Calculated properties

PET-MAD-S 1.6 (machine-learned potential) gives B2NP (space group R3m) (-0.8% biaxial strain in the (11-20) plane) a strain energy Es of 1.987 meV atom⁻¹ and a direction-averaged in-plane stress σip (positive for tension) of -4.567 GPa.
MACE-MPA-0 (machine-learned potential) gives monoclinic Ta2NbCN2 (space group Pm) (+2.25% [010] uniaxial strain, lateral dimensions fixed) a strain energy Es of 9.421 meV atom⁻¹ and an axial stress under uniaxial loading (tensile positive) of 11.29 GPa.
PET-MAD-S 1.6+D3(BJ) (machine-learned potential) gives monoclinic WMo2S6 (space group Cm) (biaxial ε∥ = +1.5%, (001) plane) a strain energy Es of 7.486 meV atom⁻¹ and a direction-averaged in-plane stress σip (positive for tension) of 4.361 GPa.
PET-MAD-S 1.6 (machine-learned potential) predicts that GeSi3O8 (space group C2/m) (+2.25% biaxial strain in the (010) plane, other dimensions held) has a strain energy Es of 13.63 meV atom⁻¹ and a direction-averaged in-plane stress σip (positive for tension) of 10.98 GPa.
PET-OMat-S (machine-learned potential) gives t-hafnium oxide (biaxial ε∥ = +2%, (001) plane) a strain energy Es of 15.47 meV atom⁻¹ and a direction-averaged in-plane stress σip (positive for tension) of 10.66 GPa.
rSCAN predicts that a sheet of C (+0.5% uniaxial strain in its plane, at right angles to a shortest lattice vector) (remark: doubtful: the k-mesh, or the interpolation on it, may be too coarse) has a strain energy Es of 0.106 meV atom⁻¹ and an in-plane uniaxial stress (+ tensile, − compressive) of 1.311 N/m.
rigid-ion Morse (force field) gives rhombohedral Co2CrFe3O8 (space group R-3m) (biaxial ε∥ = -1.5%, (0001) plane) a strain energy Es of 4.922 meV atom⁻¹ and a direction-averaged in-plane stress σip (positive for tension) of -5.170 GPa.
DFT-LDA gives monoclinic Sn5GeSi10 (space group P2) (biaxial ε∥ = +2%, (100) plane) a strain energy Es of 7.064 meV atom⁻¹ and a direction-averaged in-plane stress σip (positive for tension) of 2.295 GPa.
PET-OMat-S (machine-learned potential) gives LaNiGa2 (space group Cmmm) (+3.6% uniaxial strain along [010]) a strain energy Es of 8.294 meV atom⁻¹ and an axial stress under uniaxial loading (tensile positive) of 3.572 GPa.
DFT (PBEsol) predicts that GaVS4 (space group Cmcm) (-1.6% biaxial strain in the (001) plane) has a strain energy Es of 3.254 meV atom⁻¹ and a direction-averaged in-plane stress σip (positive for tension) of -1.570 GPa.
DFT (PBEsol) predicts that InGaPAs (space group Cm) (+0.75% uniaxial strain along [010]) has a strain energy Es of 0.372 meV atom⁻¹ and an axial stress under uniaxial loading (tensile positive) of 0.712 GPa.
SevenNet-0+D3(BJ) (machine-learned potential) predicts that BaSnP2O8 (space group C2/m) (+1.6% uniaxial strain along [001]) has a strain energy Es of 1.110 meV atom⁻¹ and an axial stress under uniaxial loading (tensile positive) of 1.533 GPa.
SevenNet-0 (machine-learned potential) gives quartz-type gallium phosphate (biaxial ε∥ = +2.4%, (0001) plane) a strain energy Es of 3.006 meV atom⁻¹ and a direction-averaged in-plane stress σip (positive for tension) of 1.419 GPa.
PET-OMAD-S (machine-learned potential) gives a 2D form of Bi2BrICl4 (ε_biax = +0.5% in plane) a strain energy Es of 0.130 meV atom⁻¹ and a mean in-plane 2D stress (positive = tensile) of 0.076 N/m.
PET-OMAD-S (machine-learned potential) gives cubic SnSi7 (space group P-43m) (biaxial ε∥ = +0.5%, (001) plane) a strain energy Es of 0.419 meV atom⁻¹ and a direction-averaged in-plane stress σip (positive for tension) of 0.598 GPa.
DFT-LDA predicts that tetragonal rutile tin dioxide (-1.5% [001] uniaxial strain) has a strain energy Es of 2.798 meV atom⁻¹ and an axial stress under uniaxial loading (tensile positive) of -5.142 GPa.
DFT (PBE) predicts that monoclinic SnGeSi4N8 (space group Pm) ((001)-plane biaxial strain: +3%, cell clamped out of plane) (remark: doubtful) has a strain energy Es of 27.35 meV atom⁻¹.
SevenNet-0 (machine-learned potential) gives InGaS3 (space group R3c) (+4.5% shear strain between [11-20] and [1-100]) a strain energy Es of -0.636 meV atom⁻¹ and a shear stress of 0.085 GPa.
PET-OMat-S (machine-learned potential) predicts that EuPd2Sn2 (space group P4/nmm) (+1.5% biaxial strain in the (100) plane) has a strain energy Es of 2.752 meV atom⁻¹ and a direction-averaged in-plane stress σip (positive for tension) of 1.261 GPa.
DFT (PBEsol) predicts that trigonal InAlPAs (space group P3m1) (biaxial ε∥ = +0.5%, (0001) plane) has a strain energy Es of 0.542 meV atom⁻¹ and a direction-averaged in-plane stress σip (positive for tension) of 0.737 GPa.
r2SCAN meta-GGA predicts that corundum-type gallium oxide (biaxial ε∥ = +1.2%, (0001) plane) has a strain energy Es of 4.446 meV atom⁻¹ and a direction-averaged in-plane stress σip (positive for tension) of 5.923 GPa.
PET-OMAD-S (machine-learned potential) predicts that tetragonal Ti2CuAl (space group P4/mmm) (biaxial ε∥ = +0.5%, (001) plane) has a strain energy Es of 0.175 meV atom⁻¹ and a direction-averaged in-plane stress σip (positive for tension) of 0.366 GPa.
PET-OMAD-S (machine-learned potential) gives monoclinic Mg2GeO2Se2 (space group Cm) (-3% [010] uniaxial strain) a strain energy Es of 4.240 meV atom⁻¹ and an axial stress under uniaxial loading (tensile positive) of -2.247 GPa.
PET-MAD-S 1.6 (machine-learned potential) gives rhombohedral zinc germanium nitride (space group R3m) ((0001)-plane biaxial strain: +1.6%, cell clamped out of plane) a strain energy Es of 7.182 meV atom⁻¹ and a direction-averaged in-plane stress σip (positive for tension) of 6.045 GPa.